{"compound": "hexagonal SiC (silicon carbide)", "space_group": "P6_3mc, no. 186", "system": "(10-10) facet, 6H polytype, 16.0 Å slab, relaxed in the 1×1 cell, a cut that shares one atomic plane's atoms between the two sides, with Si and C outermost on both sides, for the Si atom 0.69 Å below the outermost atom", "method": "r2SCAN", "remark": "may depend on the slab's thickness", "outward displacement from the ideal bulk position [Å]": 0.10, "magnitude of the lateral shift from the unrelaxed bulk position [Å]": 0.00, "Bader charge [e]": 2.81, "shortest Si-C interatomic distance [Å]": 1.823, "magnetic moment on the atom [Bohr magnetons]": 0.02}
{"compound": "hexagonal Co (cobalt)", "space_group": "P6_3/mmc, no. 194", "system": "(10-11) facet, slab thickness 16.9 Å, relaxed 1×1 surface cell, interlayer spacing at the cut 1.56 Å, Co at a depth of 2.12 Å from the outermost atom", "method": "PBEsol", "outward displacement from the ideal bulk position [Å]": 0.02, "magnitude of the lateral shift from the unrelaxed bulk position [Å]": 0.01, "Bader charge [e]": 0.02, "minimum Co-Co distance [Å]": 2.38, "magnetic moment on the atom [Bohr magnetons]": 1.67}
{"compound": "cubic Pt (platinum)", "space_group": "Fm-3m, no. 225", "system": "ledge along [010] on the (100)-oriented surface, 9-fold coordinated Pt atom (neighbors within 3.32 Å) on the stepped (701) surface with 13.7 Å wide terraces and unreconstructed single-layer steps", "method": "PBEsol", "displacement Δz from the ideal bulk site along the outward normal of the vicinal surface [Å]": 0.15, "average bond length change relative to bulk [%]": 0.1, "occupied d-band center relative to the Fermi level [eV]": -2.67}
{"compound": "Mo", "space_group": "Im-3m", "system": "(210) surface, 15.5 Å slab, relaxed in the 1×1 cell, cut between atomic planes 0.70 Å apart, for the Mo atom 0.55 Å below the outermost atom", "method": "r2SCAN", "remark": "r2SCAN probably overstates the clean faces' magnetism", "outward displacement from the ideal bulk position [Å]": -0.05, "magnitude of the lateral shift from the unrelaxed bulk position [Å]": 0.05, "Bader charge [e]": -0.02, "minimum Mo-Mo distance [Å]": 2.562}
{"compound": "hexagonal MoSi2 (molybdenum disilicide)", "space_group": "P6_222, no. 180", "system": "(10-11) facet, C40 structure, 17.0 Å slab, relaxed in the 1×1 cell, a cut that shares one atomic plane's atoms between the two sides, with Si outermost on both sides, for the Mo atom 1.61 Å below the outermost atom", "method": "r2SCAN", "remark": "r2SCAN probably overstates the clean faces' magnetism; treated as a metal, though r2SCAN gives it a small gap", "outward displacement from the ideal bulk position [Å]": -0.02, "magnitude of the lateral shift from the unrelaxed bulk position [Å]": 0.07, "Bader charge [e]": 0.23, "shortest Mo-Si interatomic distance [Å]": 2.517}
{"compound": "cubic TiN (titanium nitride)", "space_group": "Fm-3m, no. 225", "system": "close-packed A-type step (square microfacet) on the Ti-terminated (111) surface, unreconstructed single-layer step, vicinal (112) surface, terrace width 6.9 Å, most stable edge termination in PBEsol at mid-range chemical potentials, lowest-coordinated atom 3-fold N, excess of 1.3 N atoms per period relative to bulk plus terraces, for the 5-fold coordinated Ti atom (cutoff 2.53 Å)", "method": "PBEsol", "displacement Δz from the ideal bulk site along the outward normal of the vicinal surface [Å]": 0.05, "average bond length change relative to bulk [%]": -2.2, "occupied d-band center relative to the Fermi level [eV]": -3.38}
{"compound": "SrO", "space_group": "Fm-3m", "system": "(111) surface, 17.9 Å slab, relaxed in the 1×1 cell, cut between atomic planes 1.49 Å apart, with Sr outermost on one side and O on the other, on the side cut with Sr outermost, for the O atom 1.42 Å below the outermost atom", "method": "r2SCAN", "remark": "may depend on the slab's thickness", "outward displacement from the ideal bulk position [Å]": 0.12, "magnitude of the lateral shift from the unrelaxed bulk position [Å]": 0.00, "Bader charge [e]": -1.55, "shortest O-Sr interatomic distance [Å]": 2.542, "magnetic moment on the atom [Bohr magnetons]": 0.02}
{"compound": "cubic NiGa(1 1 0)", "space_group": "Pm-3m, no. 221", "system": "slab thickness 16.3 Å, 1×1 surface unit cell, geometry optimized, interplanar distance at the cut 2.03 Å, mixed Ni/Ga termination on both faces, Ni at depth 0.25 Å from the uppermost atom", "method": "r2SCAN", "outward displacement from the ideal bulk position [Å]": -0.10, "magnitude of the lateral shift from the unrelaxed bulk position [Å]": 0.00, "Bader charge [e]": -0.29, "shortest Ni-Ga interatomic distance [Å]": 2.401}
{"compound": "BeTe", "space_group": "F-43m", "system": "(100) surface, 19.8 Å slab, relaxed in the 1×1 cell, cut between atomic planes 1.42 Å apart, with Be outermost on one side and Te on the other, on the side cut with Be outermost, for the Be atom 0.57 Å below the outermost atom", "method": "r2SCAN", "remark": "the clean faces are a reconstruction, which may need heat to form; may depend on the slab's thickness", "outward displacement from the ideal bulk position [Å]": -1.76, "magnitude of the lateral shift from the unrelaxed bulk position [Å]": 1.39, "Bader charge [e]": 1.21, "minimum Be-Be distance [Å]": 2.327}